DFT results

Crystal; Symmetry; Functional; Energy of mixing from IrRhNiAl3 and PtRhNiAl3 in the P4mm structure [meV/atom]
IrPtRh2Ni2Al6; I4mm, No. 107; PBE; 4.738